Simulation summary

Calculations on Cu(CO2)(BF4) [C2, No. 5] with r2SCAN+U+rVV10 yield a net magnetization of 0.00 Bohr magnetons per atom.
With r2SCAN+rVV10, we obtain for ordered CaTe0.5Se0.5 [R-3m, No. 166] (temperature: 300, grain: 20) a lattice thermal conductivity κ_L in the c direction at room temperature from the phonon BTE with the r2SCAN functional of 7.18 W/mK.
Calculations on MnGe3O8 [Cmmm, No. 65] (temperature: 300) with Boltzmann equation in the hybrid HSE06 (remark: without scattering by spins) yield an average κ_L at room temperature (HSE06, BTE) of 40.76 W/mK, a lowest principal lattice thermal conductivity (LTC) at room temperature from an HSE06 phonon BTE calculation of 32.83 W/mK and a κ_L,max/κ_L,min at room temperature (HSE06, BTE) of 1.61.
With r2SCAN, we obtain for KHg4 [I4/mmm, No. 139] (spin-unpolarized) a formation energy of -0.20 eV per atom. Experimentally, KHg4 (phase not stated) has a formation enthalpy of -90 kJ/mol.